Computed values

At the GGA-PBEsol level, orthorhombic MgVO₃ (magnesium vanadium oxide) (#63) shows a maximum local spin moment of 0.689 μB. At the GGA-PBEsol level, Pb2GeTe3 (Immm) shows a volume of 30.8 A^3/atom. At the LDA level, orthorhombic VSTe (#24) shows a volume of 23.6 A^3/atom. According to PET-OMat-S (machine-learned potential), CoNiZnO4 (Imma) has a volume of 10.1 A^3/atom. At the SCAN level, trigonal ZrSi₄C₅ (#156) shows a volume of 11.4 A^3/atom. According to r2SCAN+D3(BJ), trigonal Ga₇AlSe₅S₃ (#156) (+4.5% shear, axes [11̄00] and [112̄0]) has a m_h* (harmonic average over directions) of 0.426 m₀, a strain energy of 5.923 meV/atom and a shearing stress of 1.832 GPa. At the SevenNet-l3i5 (machine-learned potential) level, tetragonal intermetallic TiZnCd₂ (#123) shows a formation energy of -0.05 eV atom⁻¹. At the r²SCAN level, triclinic CuAg₃Hg₂Si₂S₈ (#1) (under 1 GPa) shows an electron effective mass m* of 0.20 m₀.